Calculated properties

Crystal; Symmetry; Theory; Bulk modulus [GPa]; experiment
delta-TaN; Fm-3m; PET-MAD-S 1.6 (machine-learned potential); 291; TaN (phase not stated): bulk modulus 288 GPa